compound; case; functional; remark; energy relative to the rutile phase [meV per formula unit]
α-PbO₂-type (TiO₂)_8 cell with 2 × Gd_Ti and 1 × V_O; fully optimized lattice, most stable atomic arrangement found; HSE06 on r2SCAN+rVV10 geometries; "the same calculation in r2SCAN+rVV10 missed its lab check; the α-PbO2-type cell is probably only metastable; the α-PbO2-type cell is partly reconstructed; these methods wrongly put other TiO2 phases below rutile; the α-PbO2-type cell's phonons weren't tested"; -92.1
Sc-doped anatase TiO₂ with 2 Sc substituting for Ti and 1 oxygen vacancy per 12 formula units; fully optimized lattice, most stable atomic arrangement found; HSE06 on r2SCAN+rVV10 geometries; "the same calculation in r2SCAN+rVV10 missed its lab check; the rutile cell can't hold a distortion that may lower it; these methods wrongly put other TiO2 phases below rutile"; -108.4
baddeleyite-type TiO2; stress-free; LDA; "not checked against measurements; the baddeleyite-type cell is probably only metastable; these methods wrongly put other TiO2 phases below rutile; the baddeleyite-type cell's phonons weren't tested"; -42.7
anatase-phase TiO₂ with 1 Ti replaced by Y and 1 O replaced by F in a cell of 8 formula units; fully optimized lattice, most stable atomic arrangement found; r2SCAN+rVV10; "this method missed its lab check; these methods wrongly put other TiO2 phases below rutile"; -27.2
α-PbO2-type TiO2 with 1 Sr for Ti and 2 F for O in 8 formula units; lowest arrangement found, stress-free; PBEsol; "the same calculation in r2SCAN+rVV10 missed its lab check; the α-PbO2-type cell is partly reconstructed; these methods wrongly put other TiO2 phases below rutile; the α-PbO2-type cell's phonons weren't tested"; -1.6
SnO₂ in its anatase form; at zero stress; r2SCAN+rVV10; this method missed its lab check; 310.0
α-PbO₂-type (TiO₂)_8 cell with 2 × Ga_Ti and 1 × V_O; fully optimized lattice, most stable atomic arrangement found; r2SCAN+rVV10; "this method missed its lab check; these methods wrongly put other TiO2 phases below rutile; the α-PbO2-type cell's phonons weren't tested"; 8.5
(In, Li) co-doped anatase TiO₂ (1 In_Ti + 1 Li_i in 8 f.u.); fully optimized lattice, most stable atomic arrangement found; HSE06 on r2SCAN+rVV10 geometries; "the same calculation in r2SCAN+rVV10 missed its lab check; these methods wrongly put other TiO2 phases below rutile"; -67.4
(N, F) co-doped anatase TiO₂ (1 N_O + 1 F_O in 16 f.u.); fully optimized lattice, most stable atomic arrangement found; r2SCAN+rVV10; "this method missed its lab check; these methods wrongly put other TiO2 phases below rutile"; -0.1
Ce-substituted anatase TiO₂ (3 Ce on Ti sites per 8 formula units); one quasi-random realization, no residual stress; r2SCAN+rVV10; "this method missed its lab check; the anatase cell is probably only metastable; the anatase cell is partly reconstructed; functionals give different forms of the anatase cell; these methods wrongly put other TiO2 phases below rutile"; -187.6
anatase-phase TiO₂ with 1 Ti replaced by Bi and 1 O replaced by F in a cell of 8 formula units; fully optimized lattice, most stable atomic arrangement found; HSE06 on r2SCAN+rVV10 geometries; "the same calculation in r2SCAN+rVV10 missed its lab check; these methods wrongly put other TiO2 phases below rutile"; -106.9
anatase-phase TiO₂ with 2 Ti replaced by La and 2 O replaced by F in a cell of 8 formula units; fully optimized lattice, most stable atomic arrangement found; PBEsol; "the same calculation in r2SCAN+rVV10 missed its lab check; the rutile cell is partly reconstructed; the anatase cell is partly reconstructed; these methods wrongly put other TiO2 phases below rutile"; -157.4
La-doped anatase TiO₂ with 2 La substituting for Ti and 1 oxygen vacancy per 8 formula units; fully optimized lattice, most stable atomic arrangement found; r2SCAN+rVV10; "this method missed its lab check; the rutile cell is probably only metastable; the rutile cell is partly reconstructed; the anatase cell is probably only metastable; the anatase cell is partly reconstructed; these methods wrongly put other TiO2 phases below rutile"; -125.0
(Mg, W) co-doped anatase TiO₂ (1 Mg_Ti + 1 W_Ti in 8 f.u.); fully optimized lattice, most stable atomic arrangement found; PBEsol; "the same calculation in r2SCAN+rVV10 missed its lab check; these methods wrongly put other TiO2 phases below rutile"; -67.8
(Ga, Li) co-doped anatase TiO₂ (1 Ga_Ti + 1 Li_i in 8 f.u.); fully optimized lattice, most stable atomic arrangement found; LDA; "the same calculation in r2SCAN+rVV10 missed its lab check; these methods wrongly put other TiO2 phases below rutile"; -56.8
anatase-phase TiO₂ with 1 Ti replaced by Ba and 2 O replaced by F in a cell of 8 formula units; fully optimized lattice, most stable atomic arrangement found; LDA; "the same calculation in r2SCAN+rVV10 missed its lab check; the rutile cell is partly reconstructed; these methods wrongly put other TiO2 phases below rutile"; -152.0